chalcopyrite ZnSnSb₂, +2.4% axial strain along [110] at fixed cross-section by HSE06 -> theoretical band gap 0.31 eV [expt.: unstrained ZnSnSb2 (chalcopyrite, I-42d): band gap = 0.4 eV]
inverse perovskite Sr₃GeO (Pnma), uniaxial [010] strain of -2.4% by r2SCAN -> theoretical smallest direct gap 0.564 eV
beta-Ag₃VO₄ by HSE06 -> theoretical band gap 2.09 eV
K2RuO2F4 (C2/m) by HSE06 (remark: doubtful: two programs disagree under PBEsol) -> lattice constant a 9.771 Å, lattice constant b 5.990 Å, lattice constant c 4.714 Å
TaSiC₂ (R3m) by LDA -> formation energy 0.40 eV/atom
AgCdGaTe₃ (Cc) by HSE06 -> formation energy -0.44 eV/atom
Li₁₄P₂N₆O₃ (P3̄), +1.2% isotropic strain within the (0001) plane by PBEsol -> volume 8.9 Å³/atom
Ga3Al2As5 (I-4m2), +1.5% uniaxial strain along [100] by GFN1-xTB (tight binding) -> energy relative to the unstrained cell 1.171 meV/atom, uniaxial stress, positive in tension 1.069 GPa
ScMn₂Ga₄ (I4/mmm) by r2SCAN+SOC -> magnetic moment 0.81 μB/atom
LaSeH (P6̄m2), keeping the LuSeH lattice by HSE06 -> theoretical band gap 2.74 eV
anatase TiO₂ (I4₁/amd) by PBEsol -> transverse speed of sound in a polycrystal 3.844 km/s, elastic Debye temperature 573.5 K [expt.: TiO2 (phase not stated): transverse speed of sound = 5.13 km/s (298 K); TiO2 (rutile, P42/mnm): Debye temperature = 781 K (from elastic constants, averaged acoustic velocities)]
Co2Ag2Ir3 (Cm) by PBEsol -> magnetic moment 0.57 μB/atom
ordered SrSe₀.₂₅Te₀.₇₅ (Cmmm) by PBEsol -> elastic Debye temperature 221.5 K
Co₄PtNi (P6̄m2) by LDA -> volume 11.1 Å³/atom
LiCd2GaTe4 (I-42m) by PET-OMAD-S (machine-learned potential) -> formation energy -0.48 eV/atom
Cs2TiCl4IBr (I4mm) by MACE-MPA-0 (machine-learned potential) -> formation energy -1.81 eV/atom